At the DFT-r2SCAN level, LaHgPb (space group P63mc, No. 186) shows an elastic stiffness constant C33 of 62.37 GPa, an elastic stiffness constant C44 of 27.75 GPa, a ν_VRH of 0.343, an isotropic aggregate V_P of 2.678 km s⁻¹, a polycrystalline shear wave velocity of 1.310 km s⁻¹ and a θ_D from elastic constants of 142.3 K.
At the HSE12 level, BaCuZnGe2 (space group I-4m2, No. 119) shows an elastic stiffness constant C33 of 109.8 GPa, an elastic stiffness constant C44 of 61.10 GPa, a ν_VRH of 0.201, an isotropic aggregate V_P of 4.413 km s⁻¹, a polycrystalline shear wave velocity of 2.699 km s⁻¹ and a θ_D from elastic constants of 322.0 K.
At the GFN1-xTB (tight binding) level, tungstenite (WS2) (space group P63/mmc, No. 194) (remark: doubtful: it relaxed to a cell whose proportions differ from the given one's by over 8%) shows an elastic stiffness constant C33 of 81.96 GPa, an elastic stiffness constant C44 of 12.43 GPa and a ν_VRH of 0.256.
According to DFT-r2SCAN, Mo4W5 (space group P-3m1, No. 164) has an elastic stiffness constant C33 of 482.2 GPa, an elastic stiffness constant C44 of 156.4 GPa, a ν_VRH of 0.290, an isotropic aggregate V_P of 5.692 km s⁻¹, a polycrystalline shear wave velocity of 3.096 km s⁻¹ and a θ_D from elastic constants of 410.0 K.
At the rev-vdW-DF2 level, As2S2Se (space group R-3m, No. 166) shows an elastic stiffness constant C33 of 41.89 GPa, an elastic stiffness constant C44 of 23.48 GPa and a ν_VRH of 0.227.
At the DFT-PBEsol level, LuZr8 (space group P6/mmm, No. 191) shows an elastic stiffness constant C33 of 202.5 GPa, an elastic stiffness constant C44 of 37.69 GPa, a ν_VRH of 0.273, an isotropic aggregate V_P of 4.700 km s⁻¹, a polycrystalline shear wave velocity of 2.626 km s⁻¹ and a θ_D from elastic constants of 307.8 K.
At the DFT-r2SCAN level, InGa3N4 (space group R3m, No. 160) shows an elastic stiffness constant C33 of 369.8 GPa, an elastic stiffness constant C44 of 73.24 GPa, a ν_VRH of 0.284, an empirical Vickers hardness estimate of 13.32 GPa, an isotropic aggregate V_P of 6.797 km s⁻¹ and a polycrystalline shear wave velocity of 3.731 km s⁻¹.
According to HSE06+D3, COTe (space group R3m, No. 160) has an elastic stiffness constant C33 of 22.39 GPa, an elastic stiffness constant C44 of 1.66 GPa and a ν_VRH of 0.233.
According to DFT-r2SCAN, Ir8Si (space group I4/mmm) has an elastic stiffness constant C33 of 500.5 GPa, an elastic stiffness constant C44 of 176.9 GPa, a ν_VRH of 0.346, an isotropic aggregate V_P of 4.948 km s⁻¹, a polycrystalline shear wave velocity of 2.398 km s⁻¹ and a θ_D from elastic constants of 332.6 K.
According to DFT-PBEsol, RuPt3Al4 (space group P4/mmm) has an elastic stiffness constant C33 of 243.9 GPa, an elastic stiffness constant C44 of 99.36 GPa, a ν_VRH of 0.335, an isotropic aggregate V_P of 5.149 km s⁻¹, a polycrystalline shear wave velocity of 2.567 km s⁻¹ and a θ_D from elastic constants of 356.2 K.
According to DFT-PBEsol, Ba2SnGeO6 (space group P4/mmm, No. 123) has an elastic stiffness constant C33 of 277.9 GPa, an elastic stiffness constant C44 of 112.9 GPa, a ν_VRH of 0.223, an isotropic aggregate V_P of 6.411 km s⁻¹, a polycrystalline shear wave velocity of 3.827 km s⁻¹ and a θ_D from elastic constants of 536.4 K.
At the DFT-PBEsol level, ScAuAl (space group P-62m, No. 189) shows an elastic stiffness constant C33 of 130.6 GPa, an elastic stiffness constant C44 of 84.63 GPa, a ν_VRH of 0.285, an isotropic aggregate V_P of 4.865 km s⁻¹, a polycrystalline shear wave velocity of 2.669 km s⁻¹ and a θ_D from elastic constants of 337.8 K.
According to DFT-r2SCAN, Ni2CoCuIn8 (space group P422, No. 89) (in the unit cell of Ni2AgCuIn8) has an elastic stiffness constant C33 of 68.01 GPa, a ν_VRH of 0.355, an isotropic aggregate V_P of 3.214 km s⁻¹, a polycrystalline shear wave velocity of 1.522 km s⁻¹ and a θ_D from elastic constants of 189.1 K.
According to DFT-PBEsol, CsNa2AsSe4 (space group I-42m, No. 121) has an elastic stiffness constant C33 of 22.48 GPa, an elastic stiffness constant C44 of 5.00 GPa, a ν_VRH of 0.346, an isotropic aggregate V_P of 2.723 km s⁻¹, a polycrystalline shear wave velocity of 1.322 km s⁻¹ and a θ_D from elastic constants of 140.2 K.
According to DFT-r2SCAN, Ta2V3Rh (space group R-3m, No. 166) has an elastic stiffness constant C33 of 392.0 GPa, an elastic stiffness constant C44 of 83.01 GPa, a ν_VRH of 0.333, an isotropic aggregate V_P of 5.503 km s⁻¹, a polycrystalline shear wave velocity of 2.755 km s⁻¹ and a θ_D from elastic constants of 373.3 K.
At the DFT-PBEsol level, Pd5Pt (space group P-62m, No. 189) shows an elastic stiffness constant C33 of 316.4 GPa, an elastic stiffness constant C44 of 34.38 GPa, a ν_VRH of 0.394, an isotropic aggregate V_P of 4.532 km s⁻¹, a polycrystalline shear wave velocity of 1.894 km s⁻¹ and a θ_D from elastic constants of 260.5 K.